DFT results

With DFT (r2SCAN), we obtain for Ti2Rh2In (space group P4/mbm) a formation energy of -0.69 eV/atom. Calculations on Ba5Ti2N6 (space group #2) with DFT (r2SCAN) yield an electrons per atom (filled shells, Ba 5p) of 5.9, a band centre from the valence band top (filled shells, Ba 5p) of -12.34 eV, an electrons per atom (filled shells, Ti 3d) of 2.5, a band centre from the valence band top (filled shells, Ti 3d) of -1.76 eV, an electrons per atom (filled shells, N 2p) of 4.5 and a band centre from the valence band top (filled shells, N 2p) of -1.30 eV.